DFT (r2SCAN) gives PdSr2Ba3 (Immm) a field gradient Vzz (Sr) of -1.30 ×10²¹ V/m², a field gradient's asymmetry (Sr) of 0.04, a quadrupole coupling size (Sr) of 9.62 MHz, a highest NQR line (Sr) of 1.60 MHz, a field gradient Vzz (Pd) of -0.35 ×10²¹ V/m² and a field gradient's asymmetry (Pd) of 0.52.
r2SCAN+U predicts that K2FeCl2F2 (C2/m) has a field gradient Vzz (K) of 1.04 ×10²¹ V/m², a field gradient's asymmetry (K) of 0.36, a quadrupole coupling size (K) of 1.51 MHz, a highest NQR line (K) of 0.773 MHz, a field gradient Vzz (Fe) of 8.65 ×10²¹ V/m² and a field gradient's asymmetry (Fe) of 0.09.
r2SCAN+rVV10 predicts that Rh2Pt3Se10 (P-3m1) has a field gradient Vzz (Rh) of 2.60 ×10²¹ V/m² and a field gradient's asymmetry (Rh) of 0.00.
r2SCAN+rVV10 gives TlK4At5 (I4/mmm) a field gradient Vzz (Tl) of -0.058 ×10²¹ V/m² and a field gradient's asymmetry (Tl) of 0.00.
DFT (r2SCAN) gives ZnMgGe (Pnma) a field gradient Vzz (Mg) of -0.41 ×10²¹ V/m², a field gradient's asymmetry (Mg) of 0.41, a quadrupole coupling size (Mg) of 1.96 MHz, a highest NQR line (Mg) of 0.572 MHz, a field gradient Vzz (Zn) of -1.33 ×10²¹ V/m² and a field gradient's asymmetry (Zn) of 0.37.
DFT (r2SCAN) predicts that CuLi2F6 (Pnnm) has a field gradient Vzz (Li) of -0.066 ×10²¹ V/m², a field gradient's asymmetry (Li) of 0.67, a quadrupole coupling size (Li) of 0.064 MHz, a highest NQR line (Li) of 0.034 MHz, a field gradient Vzz (Cu) of 12.0 ×10²¹ V/m² and a field gradient's asymmetry (Cu) of 0.06.
DFT (r2SCAN) predicts that GaCoMn2 (Imm2) has a field gradient Vzz (Co) of -0.80 ×10²¹ V/m², a field gradient's asymmetry (Co) of 0.48, a quadrupole coupling size (Co) of 8.11 MHz, a highest NQR line (Co) of 1.70 MHz, a field gradient Vzz (Ga) of 1.66 ×10²¹ V/m² and a field gradient's asymmetry (Ga) of 0.05.
DFT (r2SCAN) predicts that Ga4Hf2Y (I4/mmm) has a field gradient Vzz (Ga) of -6.77 ×10²¹ V/m², a field gradient's asymmetry (Ga) of 0.45, a quadrupole coupling size (Ga) of 28.0 MHz and a highest NQR line (Ga) of 14.5 MHz.
DFT (r2SCAN) predicts that Rh3YSiB (P-6m2) has a field gradient Vzz (Y) of 4.82 ×10²¹ V/m², a field gradient's asymmetry (Y) of 0.00, a field gradient Vzz (Rh) of 5.75 ×10²¹ V/m², a field gradient's asymmetry (Rh) of 0.32, a field gradient Vzz (Si) of -2.54 ×10²¹ V/m² and a field gradient's asymmetry (Si) of 0.00.
DFT (r2SCAN) predicts that Zn5Rh2 (Pbam) has a field gradient Vzz (Rh) of 3.30 ×10²¹ V/m² and a field gradient's asymmetry (Rh) of 0.60.
DFT (r2SCAN) predicts that NZP-type CaTi4P6O24 has a field gradient Vzz (Ca) of -5.27 ×10²¹ V/m², a field gradient's asymmetry (Ca) of 0.00, a quadrupole coupling size (Ca) of 5.20 MHz, a highest NQR line (Ca) of 1.11 MHz, a field gradient Vzz (P) of 0.99 ×10²¹ V/m² and a field gradient's asymmetry (P) of 0.80.
DFT (r2SCAN) predicts that NpAsSe (P2_1/m) has a field gradient Vzz (As) of -30.7 ×10²¹ V/m², a field gradient's asymmetry (As) of 0.30, a quadrupole coupling size (As) of 231 MHz, a highest NQR line (As) of 117 MHz, a field gradient Vzz (Se) of -2.60 ×10²¹ V/m² and a field gradient's asymmetry (Se) of 0.41.